Calculated properties

crystal & system & functional & remark & result \\
\hline
H + Hf system (two neutral atoms in free space) & unrestricted formalism, lowest electronic state obtained & scalar-relativistic r2SCAN & - & number of spin-up minus spin-down electrons with the atoms 0.2 Å apart 3; number of spin-up minus spin-down electrons with the atoms 0.5 Å apart 3; number of spin-up minus spin-down electrons with the atoms 0.6 Å apart 1; number of spin-up minus spin-down electrons with the atoms 0.7 Å apart 1; number of spin-up minus spin-down electrons with the atoms 0.8 Å apart 1 \\
Ag + Hg system (two neutral atoms in free space) & unrestricted formalism, lowest electronic state obtained & scalar-relativistic r2SCAN & - & number of spin-up minus spin-down electrons with the atoms 1 Å apart 3; number of spin-up minus spin-down electrons with the atoms 1.1 Å apart 3; number of spin-up minus spin-down electrons with the atoms 1.2 Å apart 3; number of spin-up minus spin-down electrons with the atoms 1.3 Å apart 1; number of spin-up minus spin-down electrons with the atoms 1.4 Å apart 1; number of spin-up minus spin-down electrons with the atoms 1.5 Å apart 1 \\
Li + Hf system (two neutral atoms in free space) & unrestricted formalism, lowest electronic state obtained & scalar-relativistic Hartree-Fock & unlike r2SCAN's & number of spin-up minus spin-down electrons with the atoms 0.35 Å apart 5; number of spin-up minus spin-down electrons with the atoms 0.5 Å apart 3; number of spin-up minus spin-down electrons with the atoms 1.3 Å apart 3; number of spin-up minus spin-down electrons with the atoms 1.4 Å apart 3; number of spin-up minus spin-down electrons with the atoms 1.5 Å apart 3; number of spin-up minus spin-down electrons with the atoms 1.6 Å apart 3 \\
Ge + Au system (two neutral atoms in free space) & unrestricted formalism, lowest electronic state obtained & scalar-relativistic r2SCAN & - & number of spin-up minus spin-down electrons with the atoms 0.4 Å apart 1; number of spin-up minus spin-down electrons with the atoms 0.45 Å apart 1; number of spin-up minus spin-down electrons with the atoms 0.5 Å apart 1; number of spin-up minus spin-down electrons with the atoms 0.6 Å apart 1; number of spin-up minus spin-down electrons with the atoms 0.7 Å apart 1; number of spin-up minus spin-down electrons with the atoms 0.8 Å apart 1 \\
Be + Sc system (two neutral atoms in free space) & unrestricted formalism, lowest electronic state obtained & scalar-relativistic CCSD(T) & unlike r2SCAN's & number of spin-up minus spin-down electrons with the atoms 1.6 Å apart 1 \\
B + Xe system (two neutral atoms in free space) & unrestricted formalism, lowest electronic state obtained & scalar-relativistic r2SCAN & - & number of spin-up minus spin-down electrons with the atoms 1 Å apart 3; number of spin-up minus spin-down electrons with the atoms 1.1 Å apart 3; number of spin-up minus spin-down electrons with the atoms 1.2 Å apart 3; number of spin-up minus spin-down electrons with the atoms 1.3 Å apart 3; number of spin-up minus spin-down electrons with the atoms 1.4 Å apart 3; number of spin-up minus spin-down electrons with the atoms 1.5 Å apart 3 \\
H + Nb system (two neutral atoms in free space) & unrestricted formalism, lowest electronic state obtained & scalar-relativistic Hartree-Fock & unlike r2SCAN's & number of spin-up minus spin-down electrons with the atoms 0.4 Å apart 6 \\
Ti + Y system (two neutral atoms in free space) & unrestricted formalism, lowest electronic state obtained & scalar-relativistic LDA & unlike r2SCAN's & number of spin-up minus spin-down electrons with the atoms 0.3 Å apart 1; number of spin-up minus spin-down electrons with the atoms 2 Å apart 1; number of spin-up minus spin-down electrons with the atoms 2.2 Å apart 1 \\
F + V system (two neutral atoms in free space) & unrestricted formalism, lowest electronic state obtained & scalar-relativistic r2SCAN & - & number of spin-up minus spin-down electrons with the atoms 0.125 Å apart 2; number of spin-up minus spin-down electrons with the atoms 0.15 Å apart 2; number of spin-up minus spin-down electrons with the atoms 0.2 Å apart 0.00; number of spin-up minus spin-down electrons with the atoms 0.25 Å apart 0.00; number of spin-up minus spin-down electrons with the atoms 0.3 Å apart 0.00; number of spin-up minus spin-down electrons with the atoms 0.35 Å apart 0.00 \\
Br + Rh system (two neutral atoms in free space) & unrestricted formalism, lowest electronic state obtained & scalar-relativistic r2SCAN & the basis may hold a barely bound electron too tightly; spin-contaminated, so the true ground state's may differ & number of spin-up minus spin-down electrons with the atoms 0.35 Å apart 0.00 \\
Se + Pt system (two neutral atoms in free space) & unrestricted formalism, lowest electronic state obtained & scalar-relativistic r2SCAN & spin-contaminated, so the true ground state's may differ & number of spin-up minus spin-down electrons with the atoms 0.35 Å apart 0.00 \\
an isolated pair of neutral I and Xe atoms & lowest electronic state found, spin-unrestricted & scalar-relativistic r2SCAN & spin-contaminated, so the true ground state's may differ & number of spin-up minus spin-down electrons with the atoms 0.6 Å apart 1; number of spin-up minus spin-down electrons with the atoms 0.9 Å apart 1 \\
Fe + Ni system (two neutral atoms in free space) & unrestricted formalism, lowest electronic state obtained & scalar-relativistic r2SCAN & spin-contaminated, so the true ground state's may differ & number of spin-up minus spin-down electrons with the atoms 0.3 Å apart 2; number of spin-up minus spin-down electrons with the atoms 0.5 Å apart 2; number of spin-up minus spin-down electrons with the atoms 1.1 Å apart 2 \\
an isolated pair of neutral Co and Bi atoms & lowest electronic state found, spin-unrestricted & scalar-relativistic MP2 & less sure, as one determinant describes the pair poorly; unlike r2SCAN's & number of spin-up minus spin-down electrons with the atoms 1.8 Å apart 4; number of spin-up minus spin-down electrons with the atoms 2 Å apart 4 \\
an isolated pair of neutral Y and Tl atoms & lowest electronic state found, spin-unrestricted & scalar-relativistic ωB97M-V & unlike r2SCAN's & number of spin-up minus spin-down electrons with the atoms 0.7 Å apart 0.00; number of spin-up minus spin-down electrons with the atoms 1.2 Å apart 0.00; number of spin-up minus spin-down electrons with the atoms 1.3 Å apart 0.00; number of spin-up minus spin-down electrons with the atoms 1.4 Å apart 0.00 \\
Sr + Sb system (two neutral atoms in free space) & unrestricted formalism, lowest electronic state obtained & scalar-relativistic r2SCAN & - & number of spin-up minus spin-down electrons with the atoms 0.3 Å apart 5; number of spin-up minus spin-down electrons with the atoms 0.35 Å apart 3; number of spin-up minus spin-down electrons with the atoms 0.4 Å apart 3; number of spin-up minus spin-down electrons with the atoms 0.45 Å apart 3; number of spin-up minus spin-down electrons with the atoms 0.5 Å apart 5; number of spin-up minus spin-down electrons with the atoms 0.6 Å apart 3 \\